Crystal & Space group & Theory & Remark & Hydrolysis reaction energy ΔE for H2S generation [eV per H₂O] \\
\hline
Li7P3S11 & P-1 & r2SCANh & the crystal is unstable & -0.99 \\